Relaxed structures from a DFT study of these cases:
- an As dangling bond (backed by one As, one Ga and one In) with added O near the interface of Al2O3 on As-terminated In0.5Ga0.5As(001)
- an As dangling bond (backed by one As, one Ga and one In) near the interface of Al2O3 on As-terminated In0.5Ga0.5As(001)

They can include metastable forms and reference structures, such as a clean host or a free molecule. Learned potentials proposed many of the starting structures, and made any amorphous part.

A periodic cell (Al58As56Ga24H3In24O82, charge -1), relaxed in r2SCAN:
247
Lattice="11.849 0 0 0 11.7451 0 -0.5169 -0.4714 31.2563" pbc="T T T"
As 0.958 0.731 0.248
As 7.96 2.078 0.241
As 4.145 4.694 0.223
As 8.134 7.716 0.264
As 10.642 4.784 0.388
H 5.25 5.713 0.454
As 0.649 6.463 0.457
As 3.502 9.344 0.636
As 9.62 9.679 0.64
In 11.811 2.731 1.582
In 5.823 8.692 1.555
Ga 2.673 11.444 1.617
Ga 8.541 -0.019 1.736
In 5.744 2.908 1.678
Ga 2.612 5.689 1.893
Ga 9.024 5.898 1.86
In 11.712 8.564 1.872
As 4.142 1.264 3.026
As 10.104 1.341 3.125
As 7.408 4.373 3.127
As 4.202 7.15 3.177
As 7.289 10.133 3.221
As 1.438 4.08 3.311
As 1.416 10.081 3.306
As 10.164 7.24 3.516
Ga 8.712 2.778 4.59
Ga 2.877 2.675 4.68
In 5.732 5.674 4.696
Ga 2.836 8.587 4.678
In 5.692 11.615 4.653
In 11.61 11.559 4.675
In 11.742 5.601 4.791
Ga 8.684 8.696 4.779
As 1.466 1.22 6.133
As 7.366 1.294 6.103
As 4.172 10.081 6.149
As 4.213 4.133 6.178
As 10.062 4.16 6.171
As 1.504 7.114 6.183
As 7.328 7.156 6.175
As 10.085 10.106 6.225
In 11.716 2.696 7.603
Ga 2.84 5.618 7.619
Ga 8.716 5.671 7.618
In 11.718 8.575 7.638
Ga 2.808 11.502 7.633
Ga 8.715 11.579 7.622
In 5.804 2.695 7.67
In 5.761 8.628 7.658
As 4.203 1.194 9.118
As 10.119 1.241 9.086
As 1.466 4.161 9.08
As 7.384 4.2 9.121
As 4.194 7.081 9.083
As 10.106 7.1 9.104
As 1.478 10.027 9.121
As 7.388 10.09 9.105
Ga 2.827 2.679 10.542
Ga 8.773 2.715 10.543
In -0.164 5.582 10.566
In 5.764 5.647 10.605
Ga 2.842 8.51 10.57
Ga 8.758 8.609 10.566
In -0.135 11.506 10.559
In 5.814 11.506 10.641
As 1.452 1.244 12.019
As 4.189 4.109 12.044
As 1.443 7.037 12.014
As 7.392 7.123 12.028
As 4.267 9.919 12.037
As 7.445 1.284 12.055
As 10.145 4.074 12.075
As 10.139 10.06 12.052
Ga 2.864 11.447 13.342
Ga 8.747 5.601 13.423
Ga 8.847 -0.137 13.539
Ga 2.746 5.513 13.484
In -0.12 8.532 13.487
In -0.142 2.598 13.639
In 5.845 2.718 13.563
In 5.886 8.545 13.659
As 4.229 1.101 14.81
As 1.495 10.069 14.834
As 4.154 6.915 14.901
As 10.065 7.038 14.885
As 7.444 4.239 15.04
As 7.568 10.155 14.991
As 1.432 4.075 15.116
As 10.205 1.154 15.261
Ga 3.013 8.683 16.185
Ga 2.76 2.305 16.373
In 5.771 11.485 16.437
In 5.743 5.591 16.549
In 11.566 5.61 16.466
Ga 8.947 8.618 16.451
Ga 8.766 2.794 16.571
In 0.015 11.244 16.722
As 1.153 7.565 17.531
As 6.668 7.896 17.51
As 2.194 0.409 17.831
As 4.346 3.548 17.753
As 4.708 9.497 17.782
As 7.286 1.398 17.93
H 8.366 0.339 17.975
As 10.947 9.127 18.128
As 9.974 4.463 18.256
Al 2.845 5.034 18.805
O 2.153 6.731 18.87
O 1.378 4.519 19.69
O 9.64 11.426 19.709
Al -0.137 3.658 19.839
O 6.849 5.967 19.836
O 4.723 0.45 19.929
O -0.015 1.877 19.913
Al 4.405 2.131 19.933
Al 6.901 7.918 19.93
Al 8.603 5.767 19.959
Al 1.566 0.987 20.114
O 6.903 9.704 20.133
O 3.797 5.403 20.343
O 8.749 7.542 20.399
Al 10.382 1.015 20.468
Al 7.384 1.86 20.512
O 9.14 2.326 20.487
Al 8.32 10.706 20.522
O 5.907 2.9 20.64
Al 5.639 10.95 20.642
O 2.748 2.236 20.716
Al 5.416 5.858 20.861
Al 2.053 6.035 20.863
O 7.152 0.193 21.069
O 5.456 7.63 21.117
O 1.097 -0.194 21.289
O 2.599 7.628 21.522
O 11.151 3.828 21.572
O 8.736 5.004 21.577
O 0.337 6.444 21.576
Al 9.833 8.286 21.671
O -0.343 8.899 21.94
O 9.105 9.909 21.888
Al 9.322 3.361 21.951
Al 4.12 8.415 22.037
O 4.656 10.184 21.983
O 10.491 0.769 22.254
Al 2.637 3.147 22.275
O 2.016 4.797 22.279
O 7.647 2.561 22.413
Al 5.981 3.411 22.405
O 6.202 5.212 22.378
Al 0.596 10.4 22.437
Al 1.046 7.844 22.498
Al 0.254 4.986 22.56
O 4.319 2.898 22.687
Al 7.895 5.951 22.896
O 9.245 7.217 22.984
O 1.235 2.561 23.234
O 1.834 9.413 23.175
Al 9.688 10.929 23.221
Al 11.411 1.933 23.27
O 9.979 2.98 23.624
Al 4.716 11.095 23.582
O 5.797 0.843 23.726
O 4.113 7.808 23.748
O 11.353 10.809 23.855
O 8.395 0.122 23.952
Al 7.377 1.596 23.955
O 3.445 0.606 24.13
O 7.075 7.117 24.233
O 1.256 7.2 24.163
O 6.216 3.189 24.297
O -0.398 5.125 24.25
O 6.069 10.098 24.345
Al 4.519 2.094 24.382
O 8.318 4.915 24.35
O 8.989 9.529 24.52
Al 8.776 7.798 24.611
Al 2.563 8.573 24.611
O 3.189 3.382 24.82
Al 9.948 4.304 24.824
Al 5.392 7.24 24.801
O 3.716 10.047 24.865
Al 7.647 10.554 24.923
O -0.005 1.531 24.964
Al 6.705 4.678 25.098
Al 1.574 2.549 25.152
O 5.151 5.534 25.293
Al -0.122 -0.15 25.382
Al 0.865 5.891 25.396
Al 2.967 -0.206 25.679
O 7.87 1.698 25.789
Al 3.65 4.688 25.879
O 2.554 5.995 26.028
O 9.549 7.061 25.951
Al 5.263 9.926 25.97
O 1.316 10.825 25.968
O 0.959 3.899 26.19
O 2.384 1.39 26.312
O 4.914 2.042 26.252
O 5.308 8.165 26.326
O 9.852 3.505 26.399
O 2.208 8.517 26.363
O 10.327 0.13 26.464
Al 9.49 1.726 26.569
O 7.061 10.346 26.571
Al 6.533 2.373 26.735
O 6.832 4.135 26.749
O 0.304 6.684 26.943
O 4.37 11.189 26.885
Al 10.62 7.586 27.198
O 11.132 9.293 27.266
Al 1.116 9.632 27.36
Al 3.491 2.099 27.513
O 3.486 3.918 27.529
Al 2.159 7.059 27.497
Al 1.124 3.745 27.959
Al 10.6 10.878 27.956
Al 5.218 7.689 28.061
Al 7.64 10.102 28.232
O 9.355 2.004 28.344
Al 9.693 3.772 28.25
Al 6.763 4.886 28.34
O 3.843 6.611 28.323
O 6.872 2.085 28.417
O 6.589 6.621 28.407
O 8.306 8.547 28.417
O 0.426 11.183 28.4
O 1.796 2.201 28.625
O 11.348 4.19 28.63
Al 4.721 11.285 28.641
O 8.475 4.97 28.741
O 1.695 5.357 28.736
O 1.745 8.506 28.691
O 9.021 11.182 28.679
O 10.318 6.848 28.812
O 4.697 9.231 28.789
O 4.419 1.403 28.906
Al 3.616 4.964 29.022
O 6.517 11.256 29.005
Al 8.422 6.921 29.061
Al 7.984 0.874 29.176
O 5.437 4.164 29.243
O 2.949 11.092 29.2
Al 1.526 0.523 29.341
Al -0.081 5.826 29.263
Al 3.052 9.328 29.59
Al 5.648 2.412 29.689
H 9.51 9.417 30.462

A periodic cell (Al58As56Ga24H3In24O82, charge -3), relaxed in r2SCAN:
247
Lattice="11.849 0 0 0 11.7451 0 -0.5169 -0.4714 31.2563" pbc="T T T"
As 0.918 0.742 0.232
As 7.972 2.112 0.154
As 4.162 4.732 0.201
As 8.124 7.811 0.233
As 10.647 4.838 0.328
As 0.663 6.514 0.313
H 5.255 5.766 0.419
As 9.633 9.753 0.608
As 3.456 9.372 0.668
In 11.794 2.784 1.539
In 5.749 2.95 1.619
In 5.789 8.747 1.563
Ga 2.637 11.49 1.623
Ga 8.532 0.046 1.695
Ga 2.577 5.755 1.813
Ga 9.034 5.947 1.808
In 11.745 8.577 1.788
As 4.124 1.327 2.989
As 10.08 1.407 3.093
As 7.397 4.427 3.075
As 4.166 7.186 3.154
As 7.27 10.207 3.186
As 1.418 4.149 3.259
As 1.371 10.122 3.29
As 10.153 7.314 3.458
In 5.656 -0.07 4.628
Ga 2.847 2.743 4.639
Ga 8.686 2.844 4.561
In 5.709 5.712 4.658
In 11.711 5.661 4.748
Ga 2.802 8.637 4.658
Ga 8.659 8.755 4.737
In 11.571 11.617 4.651
As 1.425 1.294 6.091
As 7.325 1.366 6.069
As 4.175 4.195 6.144
As 10.028 4.232 6.14
As 7.287 7.224 6.13
As 4.129 10.146 6.122
As 1.455 7.179 6.158
As 10.035 10.172 6.192
Ga 8.663 -0.1 7.598
In 5.759 2.76 7.649
In 11.677 2.765 7.585
Ga 2.796 5.683 7.593
Ga 8.669 5.744 7.591
In 11.663 8.646 7.619
In 5.717 8.688 7.636
Ga 2.758 11.578 7.609
As 4.143 1.277 9.09
As 10.064 1.311 9.051
As 1.416 4.243 9.056
As 7.328 4.28 9.088
As 4.136 7.15 9.055
As 10.039 7.182 9.077
As 1.409 10.116 9.088
As 7.329 10.166 9.078
Ga 2.776 2.768 10.542
Ga 8.718 2.791 10.516
In 11.631 5.678 10.546
Ga 2.76 8.583 10.539
In 5.747 -0.161 10.621
In 11.648 -0.156 10.563
In 5.701 5.715 10.597
Ga 8.683 8.685 10.566
As 1.385 1.345 12.001
As 7.373 1.374 12.018
As 10.085 4.164 12.024
As 1.362 7.139 12.001
As 7.309 7.198 12.019
As 4.175 10.002 11.977
As 10.071 10.13 12.04
As 4.128 4.198 12.054
Ga 2.774 11.509 13.323
Ga 8.685 5.665 13.409
Ga 8.76 -0.058 13.515
Ga 2.673 5.624 13.5
In -0.207 8.613 13.536
In -0.178 2.753 13.629
In 5.796 2.796 13.585
In 5.734 8.604 13.629
As 4.127 1.18 14.766
As 1.425 10.162 14.837
As 3.98 7.089 14.932
As 9.974 7.089 14.883
As 7.406 10.226 14.905
As 7.357 4.37 15.038
As 1.351 4.239 15.139
As 10.146 1.28 15.17
Ga 8.777 8.719 16.349
Ga 2.747 2.476 16.375
Ga 2.685 8.683 16.395
In 5.586 11.482 16.397
Ga 8.75 2.917 16.518
In 5.531 5.688 16.53
In -0.221 5.919 16.573
In -0.066 11.399 16.665
As 4.566 3.474 17.604
As 6.568 7.918 17.554
H 8.436 0.246 17.65
As 7.339 1.293 17.739
As 2.152 0.525 17.785
As 0.868 7.849 17.949
As 4.615 9.54 17.851
As 10.664 9.343 17.953
As 10.014 4.525 18.238
Al 3.227 4.473 19.25
O 1.473 4.611 19.711
O 9.586 -0.289 19.769
O 0.009 1.924 19.829
Al -0.079 3.715 19.848
O 3.601 6.112 19.829
Al 8.541 5.668 19.946
O 6.772 5.853 19.865
Al 6.806 7.779 20.001
Al 1.574 0.991 20.111
O 4.664 0.51 20.207
Al 7.509 1.644 20.178
O 6.864 9.578 20.198
Al 10.424 1.054 20.382
O 9.146 2.311 20.475
O 8.677 7.448 20.461
Al 8.3 10.58 20.486
Al 5.604 10.887 20.626
Al 4.519 2.165 20.681
O 4.233 4.032 20.712
O 6.272 2.7 20.756
Al 5.214 5.65 20.78
Al 2.058 6.119 20.825
O 2.632 2.16 20.938
O 7.177 0.1 21.003
O 0.907 -0.218 21.188
O 5.426 7.46 21.231
O 8.797 4.875 21.535
O 2.503 7.726 21.514
O 11.257 3.715 21.619
O 0.375 6.306 21.693
Al 9.732 8.225 21.748
O 11.443 8.796 21.892
O 9.089 9.9 21.93
Al 9.373 3.244 22.021
Al 4.099 8.345 22.037
O 4.659 10.102 21.995
O 10.503 0.922 22.203
Al 2.87 3.335 22.311
O 2.318 5.003 22.294
Al 0.531 10.327 22.338
O 6.26 5.097 22.432
Al 6.234 3.289 22.469
Al 0.979 7.809 22.507
O 4.516 2.587 22.621
O 7.866 2.497 22.719
Al 0.509 4.804 22.688
Al 7.928 5.768 22.811
O 9.074 7.152 23.026
Al 9.746 11.188 22.963
Al -0.28 2.097 23.116
O 1.234 3.054 23.242
O 1.783 9.468 23.159
Al 4.764 11.013 23.579
O 10.17 3.005 23.728
O 11.247 10.72 23.733
O 4.018 7.773 23.768
O 5.908 0.71 23.873
O 8.468 -0.068 24.022
O 3.511 0.556 24.134
Al 7.493 1.44 24.065
O 1.143 7.373 24.233
O 8.383 4.847 24.308
O -0.308 5.175 24.336
O 6.081 9.913 24.307
Al 4.629 2 24.414
O 6.192 3.183 24.404
O 6.974 6.792 24.535
O 0.385 1.296 24.562
Al 2.512 8.644 24.597
O 3.256 3.297 24.717
Al 8.701 7.478 24.757
Al 10.012 4.363 24.881
Al 5.256 7.186 24.86
O 8.916 9.158 24.871
O 3.737 10.016 24.864
Al 7.687 10.308 24.883
Al 6.659 4.843 25.006
Al 1.658 2.464 25.139
Al -0.056 -0.233 25.201
O 4.971 5.492 25.305
Al 0.712 6.157 25.442
Al 2.995 -0.251 25.674
O 7.959 1.687 25.807
Al 3.527 4.624 25.841
O 1.333 10.728 25.9
O 2.369 5.892 26.039
O 9.687 6.742 25.984
Al 5.281 9.887 25.96
O 2.446 1.31 26.34
O 4.957 1.973 26.275
O 0.949 3.581 26.284
O 10.537 0.281 26.387
O 5.248 8.142 26.365
O 2.231 8.447 26.369
O 9.869 3.54 26.451
O 7.021 10.329 26.534
Al 9.554 1.777 26.584
Al 6.576 2.486 26.6
O 6.841 4.253 26.681
O 4.369 11.105 26.912
O 0.25 6.721 27.163
O 11.138 9.318 27.226
Al 10.373 7.697 27.302
Al 1.133 9.576 27.341
Al 3.556 2.034 27.516
O 3.516 3.853 27.488
Al 2.192 7.017 27.524
Al 10.705 10.956 27.851
Al 1.128 3.625 28.006
Al 5.198 7.679 28.085
Al 7.749 10.049 28.107
O 8.532 8.468 28.155
O 6.927 2.098 28.295
Al 9.705 3.785 28.291
Al 6.764 4.926 28.289
O 3.858 6.56 28.296
O 9.417 1.994 28.369
O 6.609 6.673 28.444
O 0.52 11.144 28.38
O 9.088 11.179 28.516
O 11.369 4.191 28.641
Al 4.79 11.238 28.648
O 1.879 2.14 28.697
O 1.752 5.275 28.709
O 1.791 8.493 28.701
O 8.455 4.97 28.759
O 4.504 1.355 28.907
O 10.274 6.843 28.886
O 4.724 9.199 28.863
Al 3.628 4.899 28.975
Al -0.029 5.899 29.003
O 6.618 11.18 28.963
Al 8.01 0.855 29.07
Al 8.429 6.905 29.087
O 5.463 4.156 29.195
O 3.022 11.086 29.266
Al 1.587 0.478 29.368
Al 5.741 2.405 29.596
Al 3.069 9.327 29.625
H 9.489 9.521 30.422

A periodic cell (Al58As56Ga24H3In24O82, charge -2, net moment 1 μB), relaxed in r2SCAN:
247
Lattice="11.849 0 0 0 11.7451 0 -0.5169 -0.4714 31.2563" pbc="T T T"
As 0.907 0.749 0.234
As 7.962 2.106 0.158
As 4.159 4.736 0.199
As 8.121 7.822 0.239
As 10.647 4.86 0.334
As 0.669 6.528 0.312
H 5.251 5.775 0.398
As 9.632 9.763 0.607
As 3.45 9.386 0.678
In 11.794 2.802 1.532
In 5.745 2.969 1.619
In 5.787 8.761 1.558
Ga 2.635 11.51 1.62
Ga 8.529 0.055 1.697
Ga 2.58 5.77 1.81
Ga 9.036 5.967 1.814
In 11.751 8.596 1.78
As 4.12 1.35 2.986
As 10.078 1.428 3.084
As 7.398 4.447 3.071
As 4.167 7.205 3.15
As 7.264 10.224 3.183
As 1.415 4.168 3.255
As 1.372 10.144 3.286
As 10.156 7.341 3.455
In 5.655 -0.044 4.618
Ga 2.848 2.77 4.631
Ga 8.689 2.869 4.55
In 5.713 5.738 4.648
Ga 2.804 8.662 4.648
In 11.575 11.648 4.637
In 11.713 5.687 4.737
Ga 8.66 8.784 4.727
As 1.424 1.326 6.085
As 7.323 1.397 6.058
As 4.173 4.229 6.133
As 10.027 4.264 6.131
As 1.453 7.21 6.147
As 7.287 7.254 6.12
As 4.127 10.178 6.115
As 10.035 10.209 6.177
Ga 8.668 -0.061 7.578
In 5.761 2.8 7.628
In 11.68 2.804 7.57
Ga 2.798 5.72 7.573
Ga 8.669 5.78 7.574
In 5.718 8.723 7.619
In 11.663 8.687 7.593
Ga 2.76 11.617 7.594
As 10.063 1.354 9.039
As 1.417 4.289 9.042
As 4.132 7.191 9.041
As 4.142 1.328 9.076
As 7.325 4.32 9.075
As 10.037 7.23 9.055
As 1.404 10.159 9.072
As 7.333 10.206 9.058
In 11.654 -0.103 10.54
Ga 2.78 2.824 10.52
Ga 8.719 2.838 10.494
In 11.635 5.737 10.511
Ga 2.754 8.63 10.509
Ga 8.683 8.727 10.539
In 5.762 -0.103 10.582
In 5.698 5.758 10.573
As 4.177 10.062 11.926
As 1.385 1.409 11.981
As 7.378 1.422 12.006
As 10.085 4.232 11.992
As 4.125 4.255 12.048
As 1.35 7.199 11.989
As 7.303 7.248 11.998
As 10.076 10.176 12.019
Ga 2.795 -0.169 13.264
Ga 8.675 5.713 13.374
Ga 8.777 -0.014 13.479
Ga 2.665 5.692 13.476
In -0.209 8.678 13.523
In -0.175 2.841 13.588
In 5.801 2.85 13.562
In 5.716 8.669 13.572
As 4.128 1.232 14.738
As 1.445 10.25 14.793
As 9.969 7.131 14.874
As 3.962 7.179 14.901
As 7.377 10.299 14.867
As 7.368 4.423 15.015
As 10.14 1.372 15.129
As 1.347 4.314 15.13
Ga 2.779 2.566 16.335
Ga 8.589 8.672 16.262
In 5.588 -0.185 16.386
In 5.512 5.745 16.449
Ga 2.72 8.808 16.364
Ga 8.747 2.974 16.512
In 0.07 -0.071 16.566
In -0.259 5.935 16.588
As 4.606 3.55 17.525
As 10.751 9.457 17.52
H 8.465 0.288 17.644
As 6.527 7.937 17.569
As 7.361 1.331 17.734
As 2.242 0.626 17.827
As 0.811 7.978 17.872
As 4.629 9.614 17.85
As 10.04 4.509 18.251
Al 3.256 4.47 19.22
O 1.5 4.576 19.711
O 0.024 1.882 19.848
O 6.806 5.857 19.849
O 3.606 6.096 19.845
O 9.665 11.326 19.77
Al -0.048 3.674 19.864
Al 8.571 5.661 19.946
Al 6.821 7.762 20.021
Al 1.601 0.994 20.182
Al 7.518 1.636 20.179
O 6.869 9.557 20.201
O 4.652 0.515 20.254
Al 10.459 0.963 20.397
O 8.717 7.447 20.441
O 9.178 2.233 20.474
Al 8.313 10.547 20.495
O 4.307 3.996 20.603
Al 5.605 10.88 20.629
Al 4.511 2.168 20.767
O 6.294 2.666 20.791
Al 5.241 5.608 20.757
Al 2.107 6.025 20.897
O 7.198 0.08 20.97
O 2.622 2.133 21.09
O 0.889 -0.256 21.183
O 5.443 7.428 21.23
O 8.81 4.84 21.521
O 2.522 7.663 21.536
O 11.254 3.691 21.614
O 0.41 6.25 21.71
Al 9.729 8.195 21.776
O 11.444 8.753 21.882
Al 9.396 3.206 22.008
Al 4.114 8.307 22.045
O 9.074 9.86 21.951
O 4.671 10.071 21.994
O 10.499 0.853 22.227
O 2.331 4.903 22.337
Al 0.527 10.289 22.343
O 6.277 5.072 22.418
Al 2.827 3.23 22.547
Al 6.268 3.269 22.487
Al 0.988 7.772 22.504
O 4.545 2.6 22.64
O 7.894 2.469 22.729
Al 0.492 4.752 22.713
Al 7.942 5.716 22.809
O 9.055 7.115 23.029
Al 9.739 11.124 23.001
O 1.793 9.437 23.144
Al -0.316 2.016 23.172
O 1.15 3.018 23.321
Al 4.772 10.981 23.581
O 10.166 2.971 23.738
O 4.019 7.745 23.776
O 11.247 10.651 23.751
O 5.923 0.686 23.863
O 8.471 -0.099 24.047
O 3.525 0.533 24.132
Al 7.51 1.416 24.078
O 1.127 7.364 24.236
O 8.386 4.818 24.314
O 6.081 9.891 24.317
Al 4.66 1.959 24.424
O 6.213 3.157 24.414
O -0.325 5.157 24.351
O 0.372 1.213 24.594
O 6.963 6.752 24.573
Al 2.508 8.62 24.6
O 3.215 3.252 24.656
Al 8.688 7.441 24.768
Al 10.007 4.329 24.899
Al 5.241 7.144 24.875
O 8.913 9.125 24.851
O 3.735 9.989 24.863
Al 7.685 10.276 24.901
Al 6.661 4.825 25.023
Al -0.074 -0.314 25.234
Al 1.612 2.405 25.182
O 4.95 5.442 25.288
Al 0.685 6.159 25.448
Al 3 -0.282 25.676
O 7.958 1.658 25.823
Al 3.499 4.583 25.818
O 1.343 10.685 25.913
O 2.342 5.849 26.026
O 9.686 6.721 25.991
Al 5.278 9.852 25.968
O 2.451 1.276 26.343
O 4.951 1.964 26.271
O 0.924 3.527 26.311
O 10.524 0.239 26.408
O 5.237 8.109 26.371
O 2.232 8.407 26.372
O 9.861 3.507 26.468
O 7.02 10.283 26.548
Al 9.55 1.743 26.609
Al 6.576 2.466 26.61
O 6.838 4.234 26.692
O 4.375 11.082 26.91
O 0.242 6.702 27.174
O 11.136 9.296 27.23
Al 10.351 7.682 27.318
Al 1.135 9.539 27.354
Al 3.548 2.008 27.528
O 3.506 3.823 27.466
Al 2.187 6.978 27.526
Al 10.702 10.926 27.88
Al 1.114 3.596 28.028
Al 5.19 7.652 28.093
Al 7.747 10.019 28.124
O 8.54 8.439 28.152
O 6.924 2.07 28.3
Al 9.697 3.759 28.311
Al 6.757 4.906 28.302
O 3.854 6.526 28.285
O 9.415 1.966 28.391
O 0.52 11.114 28.392
O 6.604 6.653 28.458
O 9.083 11.151 28.538
O 1.886 2.114 28.701
O 11.361 4.169 28.659
O 1.748 5.246 28.707
O 1.793 8.459 28.707
Al 4.788 11.21 28.651
O 8.447 4.945 28.774
O 4.504 1.328 28.907
O 10.266 6.817 28.897
O 4.718 9.173 28.865
Al 3.624 4.867 28.964
Al -0.034 5.881 29.01
O 6.613 11.152 28.972
Al 8.003 0.828 29.087
Al 8.425 6.88 29.104
O 5.448 4.126 29.187
O 3.019 11.061 29.26
Al 1.586 0.453 29.376
Al 5.737 2.379 29.601
Al 3.064 9.304 29.631
H 9.483 9.527 30.421

A periodic cell (Al58As56Ga24H3In24O82, charge -1), relaxed in r2SCAN:
247
Lattice="11.849 0 0 0 11.7451 0 -0.5169 -0.4714 31.2563" pbc="T T T"
As 0.904 0.749 0.239
As 7.962 2.102 0.173
As 4.159 4.739 0.207
As 8.12 7.825 0.243
As 10.649 4.869 0.342
As 0.672 6.533 0.317
H 5.252 5.779 0.4
As 9.63 9.767 0.611
As 3.453 9.392 0.687
In 11.794 2.808 1.53
In 5.744 2.976 1.626
In 5.792 8.767 1.555
Ga 2.636 11.518 1.622
Ga 8.528 0.057 1.702
Ga 2.579 5.777 1.814
Ga 9.036 5.977 1.819
In 11.753 8.606 1.776
As 4.117 1.359 2.989
As 10.078 1.437 3.085
As 7.398 4.456 3.073
As 4.164 7.217 3.149
As 7.262 10.229 3.187
As 1.412 4.175 3.256
As 1.371 10.152 3.286
As 10.157 7.355 3.455
Ga 8.689 2.879 4.546
In 5.653 -0.036 4.613
Ga 2.846 2.781 4.628
In 5.712 5.75 4.64
Ga 2.803 8.673 4.643
In 11.575 11.659 4.629
In 11.71 5.697 4.73
Ga 8.66 8.795 4.723
As 1.421 1.339 6.083
As 7.32 1.409 6.055
As 4.168 4.245 6.129
As 10.022 4.278 6.129
As 1.448 7.222 6.141
As 7.284 7.266 6.116
As 4.122 10.193 6.114
As 10.033 10.226 6.173
Ga 2.758 -0.11 7.586
Ga 8.666 -0.045 7.566
In 5.759 2.817 7.614
In 11.677 2.819 7.557
Ga 2.793 5.736 7.56
Ga 8.663 5.794 7.564
In 5.716 8.738 7.604
In 11.66 8.704 7.577
As 10.056 1.376 9.033
As 1.413 4.306 9.033
As 4.124 7.21 9.029
As 10.031 7.25 9.044
As 7.33 10.223 9.047
As 4.138 1.353 9.07
As 7.318 4.336 9.07
As 1.397 10.178 9.063
In 11.65 -0.08 10.521
Ga 2.778 2.85 10.506
Ga 8.713 2.859 10.483
In 11.625 5.754 10.486
Ga 2.752 8.653 10.485
Ga 8.677 8.744 10.517
In 5.765 -0.077 10.559
In 5.685 5.774 10.552
As 4.174 10.092 11.9
As 1.377 1.439 11.969
As 7.376 1.443 12.001
As 4.115 4.283 12.046
As 10.077 4.262 11.982
As 1.344 7.218 11.967
As 7.291 7.267 11.977
As 10.07 10.198 12.003
Ga 2.798 -0.136 13.228
Ga 8.656 5.739 13.35
Ga 8.78 0.006 13.459
In 5.798 2.878 13.545
Ga 2.645 5.721 13.456
In -0.212 8.695 13.483
In 5.716 8.705 13.532
In -0.185 2.872 13.569
As 4.123 1.259 14.719
As 1.424 10.304 14.755
As 3.955 7.213 14.876
As 9.952 7.16 14.856
As 7.365 10.333 14.853
As 7.366 4.448 15.006
As 10.132 1.404 15.122
As 1.339 4.339 15.132
Ga 8.499 8.657 16.235
Ga 2.789 2.594 16.322
Ga 2.846 8.951 16.277
In 5.601 -0.128 16.37
In 5.502 5.769 16.419
Ga 8.723 2.983 16.504
In 0.112 0.042 16.553
In 11.478 5.848 16.575
As 10.771 9.508 17.372
As 4.612 3.584 17.499
H 8.468 0.302 17.645
As 6.498 7.947 17.577
As 0.711 8.075 17.591
As 2.276 0.652 17.842
As 7.365 1.345 17.751
As 4.645 9.663 17.837
As 10.019 4.469 18.284
Al 3.26 4.469 19.215
O 1.505 4.568 19.71
O 9.69 11.292 19.75
O 6.804 5.866 19.838
O 0.032 1.863 19.858
Al -0.035 3.656 19.88
O 3.609 6.088 19.858
Al 8.563 5.662 19.965
Al 6.818 7.764 20.038
Al 1.607 0.982 20.206
Al 7.53 1.637 20.205
O 6.868 9.563 20.196
O 4.668 0.508 20.26
Al 10.472 0.931 20.411
O 8.719 7.451 20.438
O 9.197 2.211 20.482
Al 8.328 10.538 20.496
O 4.315 3.976 20.575
Al 5.629 10.891 20.674
Al 4.511 2.159 20.788
O 6.295 2.659 20.799
Al 5.248 5.594 20.762
Al 2.128 5.993 20.934
O 7.225 0.075 20.983
O 2.624 2.112 21.119
O 0.888 -0.285 21.176
O 5.445 7.427 21.234
O 8.797 4.835 21.532
O 2.527 7.649 21.54
O 11.247 3.697 21.61
O 0.426 6.232 21.719
Al 9.732 8.183 21.787
O 11.45 8.736 21.882
Al 9.402 3.204 22.014
O 9.081 9.849 21.951
O 4.68 10.066 22.008
Al 4.117 8.3 22.059
O 10.506 0.817 22.238
O 2.337 4.87 22.358
O 6.269 5.064 22.402
Al 0.53 10.273 22.355
Al 6.271 3.262 22.495
Al 0.995 7.757 22.514
O 4.549 2.594 22.645
Al 2.82 3.196 22.595
O 7.898 2.459 22.726
Al 0.488 4.731 22.727
Al 7.927 5.711 22.833
O 9.061 7.099 23.031
Al 9.739 11.092 23.029
O 1.802 9.421 23.147
Al -0.326 1.979 23.203
O 1.131 2.993 23.331
Al 4.775 10.969 23.602
O 10.166 2.956 23.74
O 4.022 7.73 23.782
O 11.255 10.626 23.767
O 5.928 0.677 23.861
O 8.472 -0.102 24.058
O 3.53 0.52 24.144
Al 7.513 1.414 24.086
O 1.127 7.352 24.244
O 8.384 4.796 24.324
O 6.085 9.885 24.33
Al 4.667 1.944 24.434
O 6.218 3.146 24.411
O -0.327 5.143 24.359
O 0.371 1.187 24.617
O 6.968 6.735 24.551
Al 2.51 8.606 24.613
O 3.207 3.233 24.655
Al 8.693 7.442 24.767
O 8.917 9.128 24.823
Al 10.008 4.31 24.91
Al 5.246 7.124 24.878
O 3.738 9.973 24.873
Al 7.686 10.275 24.916
Al 6.667 4.801 25.045
Al 1.606 2.382 25.205
Al -0.073 -0.342 25.258
O 4.956 5.422 25.293
Al 0.685 6.147 25.457
Al 3.005 -0.299 25.691
O 7.957 1.646 25.835
Al 3.501 4.567 25.824
O 1.351 10.665 25.925
O 2.342 5.831 26.028
O 9.681 6.721 25.995
Al 5.284 9.832 25.982
O 4.955 1.955 26.277
O 0.922 3.511 26.323
O 10.52 0.218 26.422
O 2.456 1.259 26.356
O 5.249 8.087 26.374
O 2.237 8.388 26.383
O 9.864 3.489 26.477
Al 9.549 1.724 26.626
Al 6.578 2.443 26.637
O 7.028 10.263 26.562
O 6.839 4.211 26.709
O 4.385 11.069 26.917
O 0.24 6.687 27.178
O 11.138 9.283 27.237
Al 10.351 7.67 27.328
Al 1.139 9.52 27.367
Al 3.548 1.995 27.543
O 3.508 3.809 27.471
Al 2.189 6.957 27.536
Al 10.703 10.909 27.898
Al 1.115 3.584 28.04
Al 5.194 7.634 28.099
Al 7.75 10.003 28.142
O 8.546 8.424 28.159
O 6.927 2.051 28.322
Al 9.7 3.744 28.324
Al 6.76 4.889 28.318
O 3.859 6.508 28.287
O 9.416 1.951 28.405
O 0.523 11.097 28.402
O 6.609 6.636 28.466
O 9.085 11.135 28.557
O 1.892 2.101 28.709
O 11.363 4.156 28.672
O 1.75 5.236 28.71
O 1.794 8.439 28.718
Al 4.791 11.195 28.662
O 8.449 4.929 28.786
O 4.506 1.313 28.916
O 10.267 6.802 28.904
O 4.72 9.157 28.867
Al 3.629 4.852 28.971
Al -0.033 5.869 29.02
O 6.616 11.136 28.987
Al 8.007 0.811 29.108
Al 8.428 6.867 29.112
O 5.448 4.108 29.197
O 3.02 11.045 29.262
Al 1.589 0.439 29.384
Al 5.736 2.362 29.618
Al 3.067 9.289 29.636
H 9.481 9.532 30.424
